{"formula": "β-Si3N4(0001) covered with OH (6.0 nm⁻²) and NH (6.0 nm⁻²)", "case": "band of the symmetric C-H stretch of CH3 bonded to N (6 modes per cell) at the reacting site after the step O-H* + Hf(NMe2)4 → O-Hf(NMe2)3* + HNMe2, computational cell 1.5 nm² in area", "xc": "rev-vdW-DF2", "remark": "not checked against measurements; the product may have lower forms", "infrared intensity I_⊥ (per cell, field perpendicular to the surface plane) [km/mol]": 76}
{"formula": "(101)-oriented alpha-cristobalite SiO2 with 4.9 Q3 Si-OH surface sites per nm²", "case": "band of the O-H stretch of OH bonded to Si (one mode per cell) at the reacting site after the step O-HfCl3* + MeNH2 → O-HfCl2(NHMe)* + HCl (earlier: HfCl4 binds at O-H and loses Cl as HCl), computational cell 1.6 nm² in area", "xc": "PBEsol", "remark": "not checked against measurements; another conformer than in r2SCAN+rVV10; the product may have lower forms; rough, from few k-points", "in-plane infrared intensity I_x + I_y per cell [km/mol]": 390}
{"formula": "aminated m-HfO2(001) carrying 3.8 μ2-NH2 and 3.8 μ2-OH per nm²", "case": "band of the O-H stretch of hydrogen-bonded OH bonded to two Hf (one mode per cell) at the reacting site after the step N-H* + SiMe3(NMe2) → N-SiMe3* + HNMe2, computational cell 1.1 nm² in area", "xc": "PBEsol", "remark": "not checked against measurements; the product may have lower forms", "infrared intensity I_⊥ (per cell, field perpendicular to the surface plane) [km/mol]": 4.5}
{"formula": "bare Mo(110)", "case": "band of the in-plane vibration of H bonded to three Mo (mixed with the up-and-down vibration of H bonded to three Mo; the 3rd highest in wavenumber of 3 such; one mode per cell) at the reacting site after the step SiH2* → SiH* + H* (earlier: SiH4 dissociates at its bond to H, then the fragment gives H to the face), 1.1 nm² cell", "xc": "rev-vdW-DF2", "remark": "not checked against measurements; the product may have lower forms", "infrared intensity I_⊥ (per cell, field perpendicular to the surface plane) [km/mol]": 0.4}
{"formula": "clean (2 × 1) Si(001) surface", "case": "band of the Ge-H stretch of GeH bonded to Ge and two Si (one mode per cell) at the reacting site after the step Ge2H6(g) → Ge2H5* + H* (at the two atoms of one dimer (bare Ge and bare Ge)), computational cell 2.4 nm² in area", "xc": "PBEsol", "remark": "not checked against measurements; the product may have lower forms; rough, from few k-points", "in-plane infrared intensity I_x + I_y per cell [km/mol]": 13}
{"formula": "amorphous Al2O3 with 7.2 OH per nm²", "case": "band of the bend of OH bonded to Al (mixed with the Al-O stretch of OH bonded to Al; motion of the slab's own bonds; the higher in wavenumber of 2 such; one mode per cell) at the reacting site before the step O-H* + HfCl4 → O-HfCl3* + HCl, 1.1 nm² cell", "xc": "PBEsol", "remark": "not checked against measurements; one small patch, and a learned potential made the glass; other bonds also changed, which the equation doesn't show", "infrared intensity I_⊥ (per cell, field perpendicular to the surface plane) [km/mol]": 3.9}
{"formula": "hydroxylated hexagonal La2O3(0001), with 10.0 OH per nm²", "case": "band of the O-H stretch of weakly hydrogen-bonded OH bonded to three La (the higher in wavenumber of 2 such; one mode per cell) at the reacting site before the step O-HfCl3* + H2O → O-HfCl2(OH)* + HCl (earlier: HfCl4 binds at O-H and loses Cl as HCl), 1.2 nm² cell", "xc": "PBEsol", "remark": "not checked against measurements; one of several forms of this termination", "infrared intensity I_⊥ (per cell, field perpendicular to the surface plane) [km/mol]": 18}
{"formula": "uncovered (111) face of iridium", "case": "band of the antisymmetric C-H stretch of CH2 bonded to two C (2 modes per cell) at the reacting site after the step Ru(EtCp)2 → C14H17Ru* + H* (Ru(EtCp)2 dissociates at a C-H bond of an ethyl's CH3), computational cell 1.0 nm² in area", "xc": "PBEsol", "remark": "not checked against measurements; the product may have lower forms", "infrared intensity I_⊥ (per cell, field perpendicular to the surface plane) [km/mol]": 3.3}
{"formula": "bare MgO(100) surface", "case": "band of the symmetric Si-C stretch of CH3 bonded to Si (mixed with the Si-C stretch of CH3 bonded to Mg and Si; one mode per cell) at the reacting site after the step SiMe3(NMe2) → SiMe3* + NMe2*, computational cell 1.4 nm² in area", "xc": "rev-vdW-DF2", "remark": "not checked against measurements; the product may have lower forms", "infrared intensity I_⊥ (per cell, field perpendicular to the surface plane) [km/mol]": 1.1}
{"formula": "Ru(0001) with 0.25 ML of O in hcp hollows, (2×2)", "case": "band of the skeletal bend at CH bonded to two C and Ru (mixed with the antisymmetric Ru-C stretch of CH bonded to two C and Ru; 4 modes per cell) at the reacting site after the step RuCp2 → Ru(C5H5)* + C5H5*, computational cell 1.0 nm² in area", "xc": "rev-vdW-DF2", "remark": "not checked against measurements; another conformer than in r2SCAN+rVV10; the product may have lower forms", "infrared intensity I_⊥ (per cell, field perpendicular to the surface plane) [km/mol]": 0.1}
{"formula": "uncovered (110) face of tantalum", "case": "band of the bend of CH bonded to two C and two Ta (mixed with the C-C stretch of CH bonded to two C and Ta; the highest in wavenumber of 9 such; one mode per cell) at the reacting site after the step RuCp2 → Ru(C5H5)* + C5H5*, computational cell 1.2 nm² in area", "xc": "r2SCAN+rVV10", "remark": "not checked against measurements; the product may have lower forms", "infrared intensity I_⊥ (per cell, field perpendicular to the surface plane) [km/mol]": 0.0}
{"formula": "a-InGaZnO4 (6.9 OH/nm²)", "case": "band of the C-C stretch of CH3 bonded to C (mixed with the rock of CH3 bonded to C; the higher in wavenumber of 2 such; one mode per cell) at the reacting site before the step O-AlMe(OiPr)* + H2O → O-Al(OH)(OiPr)* + CH4 (earlier: AlMe2(OiPr) monomer binds at O-H and loses Me as CH4), computational cell 1.2 nm² in area", "xc": "r2SCAN+rVV10", "remark": "not checked against measurements; one small patch, and a learned potential made the glass", "infrared intensity I_⊥ (per cell, field perpendicular to the surface plane) [km/mol]": 1.4}
{"formula": "uncovered (111) face of rhodium", "case": "band of the bend of CH bonded to two C and Rh (the 5th highest in wavenumber of 6 such; 2 modes per cell) at the reacting site before the step C5H5* + H* → CpH (earlier: CpH dissociates at a bond to H), computational cell 1.0 nm² in area", "xc": "rev-vdW-DF2", "remark": "not checked against measurements", "infrared intensity I_⊥ (per cell, field perpendicular to the surface plane) [km/mol]": 0.1}
{"formula": "clean (001) surface of Si0.75Ge0.25, 2×1-reconstructed", "case": "band of the symmetric Si-H stretch of SiH3 bonded to Si (one mode per cell) at the reacting site after the step SiH4(g) → SiH3* + H* (at the two atoms of one dimer (bare Si and bare Si)), computational cell 2.4 nm² in area", "xc": "r2SCAN+rVV10", "remark": "not checked against measurements; the product may have lower forms", "infrared intensity I_⊥ (per cell, field perpendicular to the surface plane) [km/mol]": 4.9}
{"formula": "2×1-reconstructed (100) face of germanium with each row consisting of identically oriented OH–Ge–Ge–H dimers", "case": "band of the symmetric C-H stretch of CH3 bonded to C (3 modes per cell) at the reacting site after the step O-H* + Hf(NEtMe)4 → O-Hf(NEtMe)3* + HNEtMe, computational cell 1.3 nm² in area", "xc": "r2SCAN+rVV10", "remark": "not checked against measurements; the product may have lower forms", "infrared intensity I_⊥ (per cell, field perpendicular to the surface plane) [km/mol]": 9.0}
{"formula": "uncovered (111) face of copper", "case": "band of the C-H stretch of CH bonded to two C and Ru (5 modes per cell) at the reacting site after the step RuCp2 → Ru(C5H5)* + C5H5*, computational cell 0.9 nm² in area", "xc": "r2SCAN+rVV10", "remark": "not checked against measurements; the product may have lower forms", "infrared intensity I_⊥ (per cell, field perpendicular to the surface plane) [km/mol]": 1.7}
{"formula": "bare β-Ga2O3(010)", "case": "band of the Mo-O stretch of O bonded to Mo (one mode per cell) at the reacting site after the step MoO2Cl2 → MoO2Cl* + Cl*, 1.4 nm² cell", "xc": "rev-vdW-DF2", "remark": "not checked against measurements; other bonds also changed, which the equation doesn't show; the product may have lower forms", "infrared intensity I_⊥ (per cell, field perpendicular to the surface plane) [km/mol]": 54}
{"formula": "AlN(10-10), with one NH2 on each top Al and one H on each top N", "case": "band of the rock of CH3 bonded to C (mixed with the rock of CH3 bonded to N; the higher in wavenumber of 2 such; 2 modes per cell) at the reacting site after the step N-H* + Hf(NEtMe)4 → N-Hf(NEtMe)3* + HNEtMe, 0.9 nm² cell", "xc": "PBEsol", "remark": "not checked against measurements; the product may have lower forms; rough, from few k-points", "in-plane infrared intensity I_x + I_y per cell [km/mol]": 75}
{"formula": "4H-SiC(0001) passivated with one OH group per surface silicon", "case": "band of the Si-O stretch of O bonded to Hf and Si (mixed with the Si-O stretch of OH bonded to Si; one mode per cell) at the reacting site after the step O-H* + HfCl4 → O-HfCl3* + HCl, computational cell 1.0 nm² in area", "xc": "PBEsol", "remark": "not checked against measurements; an idealized termination; the product may have lower forms; rough, from few k-points", "in-plane infrared intensity I_x + I_y per cell [km/mol]": 200}